Q: What does HSE give for the Irᵢ defect in hexagonal GaN (charge 0, spin 1/2, about Cs symmetry, nucleus: N with 4 Ga at 1.91 to 2.06 Å and 1 Ir at 2.44 Å, 2.44 Å from the atom with the most spin)?
A: The a_iso(¹⁴N) is 1.49 MHz, the nitrogen-14 anisotropic hyperfine parameter (A∥ − a)/2 is 2.82 MHz, the e²Qq/h (¹⁴N) is -0.69 MHz, the nuclear quadrupole coupling asymmetry η is 0.11, the spin density integrated over the atom's Voronoi cell is 0.050 electrons and the local s-channel spin population (PAW-sphere projection) is 0.001 electrons.

Task: estimate the r2SCAN on HSE06 geometries result for a V_N-Si_B pair in c-BN (charge +1, spin 1/2, about Cs symmetry, nucleus: N with 3 B at 1.55 to 1.58 Å and 1 Si at 1.81 Å, 2.97 Å from the atom with the most spin, mean of 2 alike) (remark: in a test radical the isotropic part was over 25% off the all-electron value).
Answer: a_iso(¹⁴N) 10.3 MHz and nitrogen-14 anisotropic hyperfine parameter (A∥ − a)/2 1.40 MHz

Task: estimate the HSE result for Ca on Al's site next to S on N's site in wurtzite AlN [P63mc] (charge +1, spin 1/2, about Cs symmetry, nucleus: N with 3 Al at 1.89 to 1.97 Å and 1 Ca at 2.18 Å, with the most spin).
Answer: a_iso(¹⁴N) 24.8 MHz, nitrogen-14 anisotropic hyperfine parameter (A∥ − a)/2 35.4 MHz, e²Qq/h (¹⁴N) 4.82 MHz, nuclear quadrupole coupling asymmetry η 0.08, spin density integrated over the atom's Voronoi cell 0.741 electrons and local s-channel spin population (PAW-sphere projection) 0.018 electrons